Calculations on As substituting for P in PdP3 (Im-3) (1 in 24) with LDA (remark: doubtful: it includes the strain energy of another functional's geometry) yield an energy of substitution of 0.34 eV. With r2SCAN, we obtain for the (110) facet of cubic ZnCoRhTi (No. 216) (slab thickness = 10.4 Å) a specific surface energy of 2.36 J/m2. Calculations on a neutral Si vacancy defect (Vac_Si) (14-fold site) in orthorhombic NbTi2Si6 (No. 21) (36-atom supercell) with r2SCAN yield a mean outward NN displacement Δr around the defect of 0.001 Å and a largest displacement of a host atom of 0.141 Å. Calculations on Zn3SSeTe (Pm) with TM yield a calculated max. energy gap near E_F of 1.142 eV and a calculated energy gap between occupied and unoccupied states of 1.142 eV.